When the strontium lanthanum iron oxide Sr2LaFe3O9 [P-3m1] is calculated with PBEsol, the density of states within about 0.4 eV of the Fermi level is 0.319 states/eV per atom, the spin polarisation near the Fermi level is -50.21 % and the largest spin moment on one atom is 2.610 μB. As measured, Sr2LaFe3O9 (phase not stated) has an ordered moment of 2.8 μB (for Fe, Fe5+ site, charge-ordered state, approximate, neutron diffraction).
When K4PdPtS4 [Cm] is calculated with revPBE0, the calculated band gap is 2.8 eV.
We ran HSE06+D3(BJ) on ZrSn2S3Se3 [P3m1] and found that its calculated band gap is 1.1 eV.
We ran r2SCAN on Cd3Al2Te6 [R3] and found that its volume is 35 Å³/atom.
When Ge2BiInTe5 [Cm] is calculated with r2SCAN0, the calculated smallest direct gap is 1.528 eV.
We ran PBEsol on the lutetium titanium oxide Lu2Ti2O7 [C2/m] and found that its calculated smallest direct gap is 3.768 eV.
We ran PET-OMAD-S (machine-learned potential) on TiRhAl2 [P-6m2] and found that its shear modulus (Hill average) is 75.04 GPa, its Young's modulus (Hill average) is 187.3 GPa, its elastic constant C11 is 191.2 GPa, its elastic constant C12 is 55.24 GPa, its elastic constant C13 is 101.4 GPa and its elastic constant C33 is 246.6 GPa.
We ran N12 on the Cu-Ag-Au compound Cu10AgAu [C2/m] and found that its density of states within about 0.4 eV of the Fermi level is 0.288 states/eV per atom and its energy of mixing from Cu5Au and Cu5Ag in the Cmmm structure is -0.747 meV/atom.
We ran evGW0@r2SCAN on the sodium lithium zirconium selenide NaLiZrSe3 [C2/m] and found that its calculated band gap is 2.3 eV.
We ran rSCAN on Hf2Ti2GeSi [P4mm] and found that its density of states within about 0.2 eV of the Fermi level is 0.773 states/eV per atom.
We ran r2SCAN on InAl2PAs2 [P3m1] (-1% uniaxial strain parallel to [0001]) and found that its lowest optical phonon at the zone centre (negative if imaginary) is 52.31 cm⁻¹, its mean lattice thermal conductivity at 300 K is 22.25 W/(m K), its lattice thermal conductivity across the c axis at 300 K is 26.24 W/(m K), its lattice thermal conductivity along the c axis at 300 K is 14.28 W/(m K) and its mean lattice thermal conductivity at 300 K with a single isotope of each element is 22.28 W/(m K).
When KLiZnO2 [P3m1] is calculated with PBEsol on HSE06 bands + SOC, the electron mobility at 300 K (mean over directions) is 102.5 cm²/(V s), the electron mobility at 300 K (in the basal plane) is 111.0 cm²/(V s) and the electron mobility at 300 K (along c) is 85.28 cm²/(V s).